First-principles data

r2SCAN gives triclinic Na3BO3 in P-1 a net magnetization of 0.00 μ_B/atom.
r2SCAN+U predicts that monoclinic CsCuCoF6 in C2/c has a net magnetization of 0.00 μ_B/atom.
r2SCAN+D4 predicts that Cd2(OH)3F in Imm2 has a net magnetization of 0.00 μ_B/atom.
HSEsol gives monoclinic La2IBr2 in C2/m a net magnetization of 0.00 μ_B/atom.
r2SCAN+rVV10 gives KNaO in Cmcm a net magnetization of 0.00 μ_B/atom.
r2SCAN+rVV10 gives monoclinic (NH4)2(I2)I2 in C2/m a net magnetization of 0.00 μ_B/atom.
PBE predicts that orthorhombic TlAg3Te2 in Pmn2_1 has a net magnetization of 0.00 μ_B/atom.
r2SCAN+rVV10 gives monoclinic AgHg4O4Cl in C2/c a net magnetization of 0.00 μ_B/atom.
r2SCAN gives LiHfIr2H6 in Fm-3m a net magnetization of 0.00 μ_B/atom.
r2SCAN gives NaLuS2 in P-3m1 a net magnetization of 0.00 μ_B/atom.
r2SCAN gives trigonal Au4Ti5N4 in P-3m1 (remark: the magnetic order is undecided) a net magnetization of 0.05 μ_B/atom.
r2SCAN gives NaAgF2 in P63/mmc a net magnetization of 0.00 μ_B/atom.
r2SCAN gives orthorhombic LuU2O6 in Immm a net magnetization of 0.33 μ_B/atom.
PBE predicts that cubic GaAsSe in P2_13 has a net magnetization of 0.00 μ_B/atom.
r2SCAN+U predicts that triclinic CuVF8 in P-1 has a net magnetization of 0.00 μ_B/atom.
r2SCAN+U gives Cs2MgCrF6 in P4/mmm a net magnetization of 0.00 μ_B/atom.
r2SCAN+rVV10 gives ZnTe in F-43m a net magnetization of 0.00 μ_B/atom.
r2SCAN gives tetragonal CaCd4O5 in I4/m a net magnetization of 0.00 μ_B/atom.
r2SCAN gives Mo2MnCo2Ga in R-3m a net magnetization of 0.81 μ_B/atom.
PBE gives tetragonal TaSF2 in P4/mmm a net magnetization of 0.00 μ_B/atom.
r2SCAN+U gives orthorhombic CoB2O4 in Imm2 a net magnetization of 0.00 μ_B/atom.
r2SCANh predicts that tetragonal MgZnPo2 in I-42d has a net magnetization of 0.00 μ_B/atom.
r2SCAN+rVV10 predicts that trigonal PtAl2I2 in P-3m1 has a net magnetization of 0.00 μ_B/atom.
PBE predicts that BaSrTe4 in P4/nbm has a net magnetization of 0.00 μ_B/atom.